First-principles data

With r2SCAN with HSE06 band edges, we obtain for the ErSb–AlP(110) interface (remark: this method failed a lab check: a barrier's change between two contacts on one III–V crystal; this method failed a lab check: a barrier's change between two nitrides or other such compounds on Si or Ge; 4f levels left out) an electron Schottky barrier of 0.88 eV and a hole Schottky barrier of 1.38 eV.
With r2SCAN with HSE06 band edges, we obtain for the HfGa$_{3}$–AlGaN$_{2}$(0001) interface (remark: this method failed its lab check) an electron Schottky barrier of 1.16 eV and a hole Schottky barrier of 3.03 eV.